Calculated properties

- surface reaction HCOOH(ads) → HCOO(ads) + H(ads) on Cp-covered Ir(211) (1.6 Cp nm⁻²), supercell area of 1.82 nm²: harmonic transition-state theory on r²SCAN+rVV10//rev-vdW-DF2 (remark: the same calculation in rev-vdW-DF2 missed its lab check on clean surfaces' barriers) log₁₀ of the forward rate constant k_f (s⁻¹) at 200 °C 12.7, log₁₀ of the forward rate constant k_f (s⁻¹) at 300 °C 12.7, log₁₀ of the forward rate constant k_f (s⁻¹) at 400 °C 12.8, log10(k_rev/s⁻¹) at 300 °C, per site at unit coverages 0.4
- dissociation of adsorbed HCOOH to adsorbed HCO and OH on the Mo(110) surface with (CH3)3CN preadsorbed at a coverage of 2.9 nm⁻², supercell area of 1.75 nm²: harmonic transition-state theory on rev-vdW-DF2 (remark: this method missed its lab check on clean surfaces' barriers) log₁₀ of the forward rate constant k_f (s⁻¹) at 200 °C 10.0, log₁₀ of the forward rate constant k_f (s⁻¹) at 300 °C 10.6, log₁₀ of the forward rate constant k_f (s⁻¹) at 400 °C 11.0, log10(k_rev/s⁻¹) at 300 °C, per site at unit coverages -3.0
- the reaction CH3CNC(CH2)CH2* → CH3CNC(CH)CH2* + H* on Al/Cu-terminated θ-CuAl2(101): harmonic transition-state theory on optB88-vdW//rev-vdW-DF2 (remark: the same calculation in rev-vdW-DF2 missed its lab check on barriers; the surface itself rearranges) log₁₀ of the forward rate constant k_f (s⁻¹) at 200 °C -2.4, log₁₀ of the forward rate constant k_f (s⁻¹) at 300 °C 0.3, log₁₀ of the forward rate constant k_f (s⁻¹) at 400 °C 2.2, log10(k_rev/s⁻¹) at 300 °C, per site at unit coverages 4.9
- reaction Ni(CH2CHCH2)(Cp)* → Ni(CH2CHCH)(Cp)* + H* on Ni/Si-terminated NiSi(111) precovered with 2.6 N(CH3)2 per nm², supercell area of 1.16 nm²: harmonic transition-state theory on r²SCAN+rVV10//rev-vdW-DF2 (remark: the same calculation in rev-vdW-DF2 missed its lab check on clean surfaces' barriers; the layer rearranges into a higher form than its reference, and a lower one may exist; the barrier may be too low, as DFT didn't follow the whole path; may be too fast, as any rise to the separated fragments isn't counted) log₁₀ of the forward rate constant k_f (s⁻¹) at 200 °C 1.0, log₁₀ of the forward rate constant k_f (s⁻¹) at 300 °C 3.1, log₁₀ of the forward rate constant k_f (s⁻¹) at 400 °C 4.7
- AlH2(CH2CHCH2)_ads → AlH(CH2CHCH2)_ads + H_ads on aluminum-terminated NiAl(100): harmonic transition-state theory on RPBE//rev-vdW-DF2 log₁₀ of the forward rate constant k_f (s⁻¹) at 200 °C 8.5, log₁₀ of the forward rate constant k_f (s⁻¹) at 300 °C 9.4, log₁₀ of the forward rate constant k_f (s⁻¹) at 400 °C 10.0, log10(k_rev/s⁻¹) at 300 °C, per site at unit coverages 9.3, log10 of the probability of reaction per surface impingement from the gas at 300 °C 0.0
- reaction Ru(tmm)(CO)3* → Ru(CH2C(CH)CH2)(CO)3* + H* on Al-terminated RuAl(100) precovered with 22.3 Ru per nm², 1.61 nm² cell, tmm: trimethylenemethane: harmonic transition-state theory on RPBE//rev-vdW-DF2 (remark: an adsorbed state may be short-lived; it may split as it lands; the program warned about an electronic state; the search may have missed a lower arrangement of the layer; may be too fast, as any rise to the separated fragments isn't counted) log₁₀ of the forward rate constant k_f (s⁻¹) at 200 °C 7.7, log₁₀ of the forward rate constant k_f (s⁻¹) at 300 °C 8.7, log₁₀ of the forward rate constant k_f (s⁻¹) at 400 °C 9.3
- elementary step W(CH3)6* → W(CH3)5* + CH3* on the Si-terminated tetragonal WSi2(112) slab bearing 6.4 Cl per nm², supercell area of 1.24 nm²: harmonic transition-state theory on r²SCAN+rVV10//rev-vdW-DF2 (remark: the same calculation in rev-vdW-DF2 missed its lab check on clean surfaces' barriers; the surface itself rearranges; an adsorbed state may be short-lived; only a state on top of the layer, and a chemisorbed one may have been missed; the layer has a lower arrangement that the search missed; the layer rearranges into a higher form than its reference, and a lower one may exist; may include a further rebuilding of the surface; no saddle, as the path falls straight to the products; may be too fast, as any rise to the separated fragments isn't counted; further bonds break past the saddle) log₁₀ of the forward rate constant k_f (s⁻¹) at 200 °C 11.7, log₁₀ of the forward rate constant k_f (s⁻¹) at 300 °C 11.7, log₁₀ of the forward rate constant k_f (s⁻¹) at 400 °C 11.6
- Ni(tmeda)Cl2* + AlCl3* → Ni(tmeda)Cl* + AlCl4* on the Al-terminated Ni2Al3(10-11) surface, tmeda: tetramethylethylenediamine: harmonic transition-state theory on RPBE//rev-vdW-DF2 (remark: the path may rise further; a much lower path may exist; only an estimate, as no saddle converged) log10(k_f/s⁻¹) at 200 °C, per site at unit coverages -8.0, log10(k_f/s⁻¹) at 300 °C, per site at unit coverages -4.6, log10(k_f/s⁻¹) at 400 °C, per site at unit coverages -2.2, log10(k_rev/s⁻¹) at 300 °C, per site at unit coverages -3.6
- surface reaction AlH2Br* → AlHBr* + H* on aluminum-terminated D023-ZrAl3(110): harmonic transition-state theory on r²SCAN+rVV10//rev-vdW-DF2 (remark: the same calculation in rev-vdW-DF2 missed its lab check on barriers) log₁₀ of the forward rate constant k_f (s⁻¹) at 200 °C 9.4, log₁₀ of the forward rate constant k_f (s⁻¹) at 300 °C 10.1, log₁₀ of the forward rate constant k_f (s⁻¹) at 400 °C 10.6, log10(k_rev/s⁻¹) at 300 °C, per site at unit coverages 11.6, log10 of the probability of reaction per surface impingement from the gas at 300 °C 0.0
- the reaction Cu(hfac)2* → Cu(CF3C(O)CC(CF3)O)(hfac)* + H* on Al/Cu-terminated η2-CuAl(001) (axes b < c < a), hfac: hexafluoroacetylacetonate: harmonic transition-state theory on optB88-vdW//rev-vdW-DF2 (remark: the same calculation in rev-vdW-DF2 missed its lab check on barriers; it probably has a faster way to split; only an estimate, as no saddle converged; further bonds break past the saddle) log₁₀ of the forward rate constant k_f (s⁻¹) at 200 °C 3.4, log₁₀ of the forward rate constant k_f (s⁻¹) at 300 °C 5.1, log₁₀ of the forward rate constant k_f (s⁻¹) at 400 °C 6.3, log10(k_rev/s⁻¹) at 300 °C, per site at unit coverages 2.1, log10 of the probability of reaction per surface impingement from the gas at 300 °C 0.0
- reaction Al(CH3CH(CH2)CH3)3* → Al(CH3CH(CH2)CH3)2* + CH3CH(CH2)CH3* on Al/Sc-terminated Al3Sc(111) precovered with 2.5 (Cp) per nm², supercell area of 2.03 nm²: harmonic transition-state theory on r²SCAN+rVV10//rev-vdW-DF2 (remark: the same calculation in rev-vdW-DF2 missed its lab check on clean surfaces' barriers; the surface itself rearranges; may be too fast, as any rise to the separated fragments isn't counted) log₁₀ of the forward rate constant k_f (s⁻¹) at 200 °C 1.5, log₁₀ of the forward rate constant k_f (s⁻¹) at 300 °C 3.2, log₁₀ of the forward rate constant k_f (s⁻¹) at 400 °C 4.3
- the reaction Ru(acac)2(CO)2* → Ru(acac)2(CO)* + CO* on Ru(10-15) precovered with 5.9 O per nm², 1.69 nm² cell, acac: acetylacetonate: harmonic transition-state theory on optB88-vdW//rev-vdW-DF2 (remark: the same calculation in rev-vdW-DF2 missed its lab check on clean surfaces' barriers; the layer rearranges into a higher form than its reference, and a lower one may exist; the search may have missed a lower arrangement of the layer; may be too fast, as any rise to the separated fragments isn't counted) log₁₀ of the forward rate constant k_f (s⁻¹) at 200 °C 12.6, log₁₀ of the forward rate constant k_f (s⁻¹) at 300 °C 12.7, log₁₀ of the forward rate constant k_f (s⁻¹) at 400 °C 12.8